DFT results

At the r2SCAN+rVV10 level, BiY₄PTe₂ (space group No. 10) shows a bulk modulus B0 of 69 GPa.
At the r2SCAN+SOC level, CdBrCl (space group No. 156) shows a spin splitting of the valence band of 0.00 meV, a conduction band spin-splitting energy of 0.00 meV and a k-linear conduction-band spin-splitting coefficient of 0.14 eV Å.